Computed values

D019 YAl3 (P63/mmc), Ga substituting for Al, 1 in 18 by r2SCAN → density of states within about 0.4 eV of the Fermi level 0.301 states/eV per atom
CaTa2O6 (C2/m, monoclinic), (010) surface plane, film thickness 5.7 Å by HSE06 → calculated band gap 5.4 eV; vs experimental value: bulk CaTa2O6 (phase not stated): band gap 4.0 eV
α-B (R-3m, rhombohedral), substitutional iron (Fe_B) (6-fold site), 1 of 48 replaced by LDA → net spin moment of the cell 0.998 μB, largest spin moment on one atom 0.591 μB
Ga2Al4P5Se (Cm), close pair by LDA (remark: doubtful: it includes the strain energy of another functional's geometry) → interaction energy of the pair (negative for attraction) 0.170 eV